{"formula": "Ga2SrH6", "sg": "R3m, #160", "xc": "rVV10", "remark": "without LO-TO splitting", "highest Γ-point phonon frequency [1/cm]": 1795}
{"formula": "ordered ZrTa0.5Nb0.5Ge", "sg": "Immm, #71", "xc": "DFT-PBEsol", "remark": "without LO-TO splitting", "highest Γ-point phonon frequency [1/cm]": 272}
{"formula": "InZrLu2", "sg": "P4/mmm, #123", "xc": "DFT-r2SCAN", "remark": "without LO-TO splitting", "highest Γ-point phonon frequency [1/cm]": 147}
{"formula": "ordered SrZr0.5Ti0.5O3", "sg": "C2/m, #12", "case": "+1.6% biaxial strain in the (001) plane", "xc": "r2SCAN+D3(BJ)-ATM", "remark": "without LO-TO splitting", "highest Γ-point phonon frequency [1/cm]": 805}